First-principles data

Task: estimate the optB86b-vdW on r2SCAN geometries result for Li migration by the vacancy mechanism in RhSi (space group Pnma) (on Si's site, paired with a vacancy of Si, axes b < a < c) (remark: the same calculation in r2SCAN missed its lab check).
Answer: Q at fixed vacancy concentration 0.53 eV

Q: What does optB86b-vdW on r2SCAN geometries give for Sn diffusing by the vacancy mechanism in Al<sub>3</sub>Ni<sub>2</sub> (space group No. 164) (Sn substituting for Ni together with an Ni vacancy as the initial state, whose lowest-energy solute-vacancy complex places Sn on an Al site) (remark: the same calculation in r2SCAN missed its lab check; an upper bound)?
A: The Q at fixed vacancy concentration is 1.28 eV.

Q: What does RPBE on r2SCAN geometries give for Ir migration by the vacancy mechanism in OsAl (space group Pm-3m) (on Os's site, paired with a vacancy of Os) (remark: the same calculation in r2SCAN missed its lab check; an upper bound)?
A: The Q at fixed vacancy concentration is 2.75 eV.

Q: What does RPBE on r2SCAN geometries give for Co diffusing by the vacancy mechanism in Al<sub>3</sub>Ru<sub>2</sub> (space group No. 139) (replacing aluminum, with an aluminum-site vacancy as its partner) (remark: the same calculation in r2SCAN missed its lab check; an upper bound)?
A: The Q at fixed vacancy concentration is 0.71 eV.

Task: estimate the PBEsol on r2SCAN geometries result for Os diffusing by the vacancy mechanism in hafnium mononitride (space group No. 225) (replacing hafnium, with a hafnium-site vacancy as its partner) (remark: the same calculation in r2SCAN missed its lab check).
Answer: Q at fixed vacancy concentration 2.65 eV

Task: estimate the RPBE on r2SCAN geometries result for Ta diffusing by the vacancy mechanism in titanium disilicide (space group No. 63) (Ti-site substitution plus Ti vacancy, a < c < b cell convention) (remark: the same calculation in r2SCAN missed its lab check; an upper bound).
Answer: Q at fixed vacancy concentration 4.95 eV

Task: estimate the optB86b-vdW on r2SCAN geometries result for Cd diffusing by the vacancy mechanism in Nb<sub>4</sub>N<sub>3</sub> (space group No. 139) (replacing niobium, with a niobium-site vacancy as its partner) (remark: the same calculation in r2SCAN missed its lab check).
Answer: Q at fixed vacancy concentration 3.20 eV

Q: What does optB86b-vdW on r2SCAN geometries give for Zn diffusing by the vacancy mechanism in tungsten semicarbide (space group No. 162) (replacing tungsten, with a tungsten-site vacancy as its partner) (remark: the same calculation in r2SCAN missed its lab check)?
A: The Q at fixed vacancy concentration is 2.62 eV.

Task: estimate the r2SCAN result for Mg diffusing by the vacancy mechanism in vanadium mononitride (space group No. 187) (replacing vanadium, with a vanadium-site vacancy as its partner) (remark: this method missed its lab check; a structure wasn't relaxed in its final electronic state).
Answer: Q at fixed vacancy concentration 1.96 eV

Task: estimate the r2SCAN result for Mo diffusing by the vacancy mechanism in rhodium aluminide (space group No. 221) (replacing rhodium, with a rhodium-site vacancy as its partner) (remark: this method missed its lab check).
Answer: Q at fixed vacancy concentration 3.57 eV

Q: What does optB86b-vdW on r2SCAN geometries give for Rh diffusing by the vacancy mechanism in cobalt disilicide (space group No. 225) (replacing cobalt, with a cobalt-site vacancy as its partner) (remark: the same calculation in r2SCAN missed its lab check; an upper bound)?
A: The Q at fixed vacancy concentration is 2.28 eV.

Task: estimate the r2SCAN result for Au migration by the vacancy mechanism in ZrSi2 (space group Cmcm) (on Zr's site, paired with a vacancy of Zr, axes c < a < b) (remark: this method missed its lab check).
Answer: Q at fixed vacancy concentration 3.42 eV

Q: What does RPBE on r2SCAN geometries give for Sb diffusing by the vacancy mechanism in hafnium monocarbide (space group No. 225) (replacing hafnium, with a hafnium-site vacancy as its partner) (remark: the same calculation in r2SCAN missed its lab check; a lower path may be missing)?
A: The Q at fixed vacancy concentration is 3.15 eV.

Q: What does RPBE on r2SCAN geometries give for Ir diffusing by the vacancy mechanism in TiRu (space group No. 221) (replacing ruthenium, with a ruthenium-site vacancy as its partner) (remark: the same calculation in r2SCAN missed its lab check; an upper bound)?
A: The Q at fixed vacancy concentration is 4.21 eV.

Task: estimate the RPBE on r2SCAN geometries result for Hf diffusing by the vacancy mechanism in palladium silicide (space group No. 189) (replacing palladium, with a palladium-site vacancy as its partner) (remark: the same calculation in r2SCAN missed its lab check; the whole cell distorts, so it may depend on the cell's size).
Answer: Q at fixed vacancy concentration 1.16 eV

Q: What does RPBE on r2SCAN geometries give for Na migration by the vacancy mechanism in MoN (space group Pnma) (on Mo's site, paired with a vacancy of Mo, axes b < c < a) (remark: the same calculation in r2SCAN missed its lab check; the perfect host can distort, which makes this less sure; a structure wasn't relaxed in its final electronic state)?
A: The Q at fixed vacancy concentration is 2.43 eV.

Task: estimate the optB86b-vdW on r2SCAN geometries result for Pt diffusing by the vacancy mechanism in AlTi<sub>2</sub>N (space group No. 194) (replacing aluminum, with an aluminum-site vacancy as its partner) (remark: the same calculation in r2SCAN missed its lab check).
Answer: Q at fixed vacancy concentration 0.78 eV

Q: What does RPBE on r2SCAN geometries give for Ge migration by the vacancy mechanism in WC (space group P-6m2) (on W's site, paired with a vacancy of W) (remark: the same calculation in r2SCAN missed its lab check)?
A: The Q at fixed vacancy concentration is 2.61 eV.

Task: estimate the optB86b-vdW on r2SCAN geometries result for Re migration by the vacancy mechanism in Ti2CN (space group I41/amd) (an ordered alloy, on Ti's site, paired with a vacancy of Ti) (remark: the same calculation in r2SCAN missed its lab check).
Answer: Q at fixed vacancy concentration 3.97 eV

Q: What does PBEsol on r2SCAN geometries give for Ge diffusing by the vacancy mechanism in dinickel silicide (space group No. 62) (substitutional on the Ni site, paired with a Ni vacancy, b < a < c setting) (remark: the same calculation in r2SCAN missed its lab check)?
A: The Q at fixed vacancy concentration is 0.89 eV.

Q: What does r2SCAN give for Au migration by the vacancy mechanism in MoP (space group P-6m2) (on P's site, paired with a vacancy of P) (remark: this method missed its lab check)?
A: The Q at fixed vacancy concentration is 1.67 eV.

Task: estimate the r2SCAN result for Ga migration by the vacancy mechanism in Ta2N (space group P-31m) (on Ta's site, paired with a vacancy of Ta) (remark: this method missed its lab check).
Answer: Q at fixed vacancy concentration 3.20 eV

Task: estimate the PBEsol on r2SCAN geometries result for Pd diffusing by the vacancy mechanism in niobium mononitride (space group No. 187) (replacing niobium, with a niobium-site vacancy as its partner) (remark: the same calculation in r2SCAN missed its lab check).
Answer: Q at fixed vacancy concentration 2.17 eV

Q: What does r2SCAN give for Hf migration by the vacancy mechanism in TiN (space group Fm-3m) (on Ti's site, paired with a vacancy of Ti) (remark: this method missed its lab check)?
A: The Q at fixed vacancy concentration is 4.57 eV.

Task: estimate the r2SCAN result for Co diffusing by the vacancy mechanism in niobium disilicide (space group No. 180) (replacing silicon, with a silicon-site vacancy as its partner) (remark: this method missed its lab check).
Answer: Q at fixed vacancy concentration 0.57 eV

Task: estimate the optB86b-vdW on r2SCAN geometries result for V migration by the vacancy mechanism in ScAl (space group Pm-3m) (on Al's site, paired with a vacancy of Al) (remark: the same calculation in r2SCAN missed its lab check; the whole cell distorts, so it may depend on the cell's size; an upper bound).
Answer: Q at fixed vacancy concentration 2.70 eV

Task: estimate the PBEsol on r2SCAN geometries result for vanadium diffusing by the vacancy mechanism in niobium diboride (space group No. 191) (replacing niobium, with a niobium-site vacancy as its partner) (remark: the same calculation in r2SCAN missed its lab check).
Answer: Q at fixed vacancy concentration 5.88 eV

Task: estimate the PBEsol on r2SCAN geometries result for Zr diffusing by the vacancy mechanism in hafnium diboride (space group No. 191) (replacing hafnium, with a hafnium-site vacancy as its partner) (remark: the same calculation in r2SCAN missed its lab check; may not be converged with the cell's size).
Answer: Q at fixed vacancy concentration 6.74 eV

Q: What does r2SCAN give for Ir diffusing by the vacancy mechanism in AlTiN<sub>2</sub> (space group No. 141) (alloy with ordered site occupancy, diffusing atom at a N lattice site, forming a pair with a missing N atom) (remark: this method missed its lab check)?
A: The Q at fixed vacancy concentration is 2.43 eV.

Task: estimate the RPBE on r2SCAN geometries result for Be diffusing by the vacancy mechanism in nickel monoaluminide (space group No. 221) (replacing nickel, with a nickel-site vacancy as its partner) (remark: the same calculation in r2SCAN missed its lab check; an upper bound).
Answer: Q at fixed vacancy concentration 2.17 eV

Q: What does optB86b-vdW on r2SCAN geometries give for Be diffusing by the vacancy mechanism in divanadium nitride (space group No. 162) (replacing vanadium, with a vanadium-site vacancy as its partner) (remark: the same calculation in r2SCAN missed its lab check; a structure wasn't relaxed in its final electronic state)?
A: The Q at fixed vacancy concentration is 2.08 eV.

Q: What does optB86b-vdW on r2SCAN geometries give for Pd diffusing by the vacancy mechanism in AlIr (space group No. 221) (replacing iridium, with an iridium-site vacancy as its partner) (remark: the same calculation in r2SCAN missed its lab check; an upper bound)?
A: The Q at fixed vacancy concentration is 4.45 eV.